Simulation summary

Compound  Space group  Case  Method  Remark  Result  measured
Ba2Sb2O7  Cmcm  -  DFT-PBEsol  -  mean density of states in a window of roughly ±0.4 eV centred on E_F 0.304 states/eV per atom  -
TaRu3  -  thin (0001)-oriented layer, approx. thickness 9 Å, Al instead of the outermost Ru  DFT-PBEsol  -  mean density of states in a window of roughly ±0.2 eV centred on E_F 0.828 states/eV per atom  -
SrGaAlSe4(101)  P4/nbm  thickness t = 4.8 Å  DFT-HSE06  -  calculated band gap E_g 3.3 eV  -
CaEuGeAs2  Cm  -  MACE-MPA-0 (machine-learned potential)  -  E_form -0.8 eV/atom  -
CrTiSiN  R3m  (11-20) surface, 5.8 Å film  DFT-r2SCAN  -  total magnetic moment per atom 0.8 μB/atom  -
Ti2SnN  R3m  -  DFT-PBEsol  -  E_form -1.2 eV/atom  -
TaSn2Pt2Se10  P-3m1  neutral F interstitial, supercell size: 45 atoms, reference: pure elements  BEEF-vdW  doubtful: it includes the strain energy of another functional's geometry  E_form -2.4 eV  -
TiSn2Pt2Se10  -  sheet  optB88-vdW  -  electron affinity χ 5.5 eV  -
potassium fluoride (KF)  Pm-3m  Br-for-F substitution, 1 of 16 replaced  DFT-r2SCAN  -  calculated widest gap in the density of states around E_F 6.782 eV; calculated energy gap between occupied and unoccupied states 6.782 eV  undoped KF (NaCl structure, Fm-3m): band gap = 11.0 eV (approximate value)
LaAuZn2Si(100)  Imm2  thickness t = 12.7 Å  DFT-PBEsol  -  electron work function 3.9 eV  -
Pd2In3  P-3m1  Y-for-Pd substitution, 1 of 18 replaced  mBEEF  doubtful: it includes the strain energy of another functional's geometry  substitutional energy 1.8 eV  -
Au5Sn  R32  Pb substituting for Au (next to 9 Au and 3 Sn), 1 in 20  DFT-PBEsol  doubtful  substitutional energy 0.6 eV  -
Ni8InSn2  Immm  -  PET-OMat-S (machine-learned potential)  without LO-TO splitting  top zone-centre optical mode 253 cm^-1  -
CaAl2Te4(100)  P4/nbm  thickness t = 4.0 Å  DFT-HSE06  -  electron affinity χ 3.2 eV  -
Hf5NbRh4  P4/mmm  (110) surface, 9.3 Å film  DFT-HSE06  -  mean density of states in a window of roughly ±0.2 eV centred on E_F 0.534 states/eV per atom  -
Mg4ZnIn5(110)  P4/mmm  thickness t = 8.9 Å  DFT-PBEsol  -  calculated band gap E_g 0.0 eV  -